Calculated properties

According to r²SCAN, Au7Ca2Ge (No. 115) has an average Bader volume of Ca of 13.9 Å3, an average Bader volume of Au of 23.6 Å3 and an average Bader volume of Ge of 17.7 Å3.

At the r²SCAN+rVV10 level, Bi2SbTe3 (No. 164) shows a Bi 6s partial density of states at the Fermi level per eV per Bi atom of 0.002, a Bi 6p partial density of states at the Fermi level per eV per Bi atom of 0.035, a Sb 5s partial density of states at the Fermi level per eV per Sb atom of 0.001, a Sb 5p partial density of states at the Fermi level per eV per Sb atom of 0.036, a Te 5s partial density of states at the Fermi level per eV per Te atom of 0.005 and a Te 5p partial density of states at the Fermi level per eV per Te atom of 0.009.

At the r²SCAN level, ZrAuZn (P-6m2) shows a mean atomic volume of 17.7 Å³ per atom.

At the r²SCAN level, FeSrGe3 (No. 107) shows a Sr 4d partial density of states at the Fermi level per eV per Sr atom of 0.13, a Fe 3d partial density of states at the Fermi level per eV per Fe atom of 0.80, a Ge 4s partial density of states at the Fermi level per eV per Ge atom of 0.038 and a Ge 4p partial density of states at the Fermi level per eV per Ge atom of 0.19.

At the r²SCAN+rVV10 level, HfMgCl6 (No. 163) shows a mean atoms-in-molecules (AIM) charge on Mg of 1.74 e, a mean atoms-in-molecules (AIM) charge on Hf of 2.50 e and a mean atoms-in-molecules (AIM) charge on Cl of -0.71 e.

At the r²SCAN+U level, Ra2MnO6H6 (No. 14) shows a net spin moment of 0.00 μB/atom.

At the r²SCAN level, HfPd8Sb2 (Immm) shows a Hf 5d partial density of states at the Fermi level per eV per Hf atom of 0.33, a Pd 4d partial density of states at the Fermi level per eV per Pd atom of 0.21, a Sb 5s partial density of states at the Fermi level per eV per Sb atom of 0.049 and a Sb 5p partial density of states at the Fermi level per eV per Sb atom of 0.48.

At the r²SCAN level, Li6Pt2O7 (P-1) shows an energy above hull (E_hull) of 52 meV atom⁻¹, an energy of cohesion of 4.26 eV atom⁻¹, a crystallographic density Dx of 6.23 g/cm3 and a ΔHf (incl. SOC) of -1.557 eV atom⁻¹.